compound & symmetry & case & functional & remark & highest-frequency Γ mode without LO–TO splitting [cm-1] \\
\hline
HfFeCd4 & F-43m & - & SevenNet-l3i5 (machine-learned potential) & not the ground state; without LO-TO splitting & 257 \\
NbInH$_5$ & Imma & - & PET-MAD-S 1.6 (machine-learned potential) & without LO-TO splitting & 1791 \\
C$_{27}$H$_{20}$OS$_2$ & P$\bar{1}$ & - & rVV10 & without LO-TO splitting & 3142 \\
Al$_4$Mn$_3$ & I4/mmm & - & PET-OMat-S (machine-learned potential) & without LO-TO splitting & 399 \\
Pb$_4$RhIr & P4/mmm & - & PET-OMat-S (machine-learned potential) & without LO-TO splitting & 114 \\
W2PtCo2Si4 & P3m1 & - & PBEsol & without LO-TO splitting & 366 \\
carbon diselenide (CSe$_2$) & Pa$\bar{3}$ & pressurized to 6 GPa & rVV10 & without LO-TO splitting & 1246 \\
Ag2Ge3 & P63/mmc & - & r2SCAN & doubtful: it relaxed to a cell whose proportions differ from the given one's by over 8%; without LO-TO splitting & 214 \\
Mn$_4$NO & I4$_1$md & - & PBEsol & not the ground state; without LO-TO splitting & 653 \\
V$_4$C$_2$InSn & P$\bar{6}$m2 & - & MACE-MPA-0 (machine-learned potential) & without LO-TO splitting & 518 \\
Mo2NbW5 & Cmmm & - & PBEsol & without LO-TO splitting & 281 \\
GaIn$_2$P$_2$As & Cm & - & PET-MAD-S 1.6 (machine-learned potential) & without LO-TO splitting & 345 \\